First-principles data

Calculations on Mn4CoIrSi2 [P-4m2] with r2SCAN yield a number of 3d electrons per manganese atom in filled states of 5.8, a normalized first moment of the occupied Mn 3d projected density of states about EF of -2.75 eV, a number of 3d electrons per cobalt atom in filled states of 7.9, a normalized first moment of the occupied Co 3d projected density of states about EF of -2.69 eV, a number of 5d electrons per iridium atom in filled states of 8.1 and a normalized first moment of the occupied Ir 5d projected density of states about EF of -3.97 eV.
Calculations on Tl3SrGa3I8 [R-3m] with r2SCAN+rVV10 yield a number of 5p electrons per iodine atom in filled states of 5.3 and a mean energy of the filled iodine 5p states measured from the valence band edge of -2.33 eV.
Calculations on MgMnF5 [P2_1/c, #14] with r2SCAN+U yield a number of 3d electrons per manganese atom in filled states of 4.7, a mean energy of the filled manganese 3d states measured from the valence band edge of -3.26 eV, a number of 2p electrons per fluorine atom in filled states of 5.7 and a mean energy of the filled fluorine 2p states measured from the valence band edge of -3.33 eV.
With r2SCAN, we obtain for Sc2GaF9 [P-3m1, #164] a number of 2p electrons per fluorine atom in filled states of 5.6 and a mean energy of the filled fluorine 2p states measured from the valence band edge of -1.35 eV.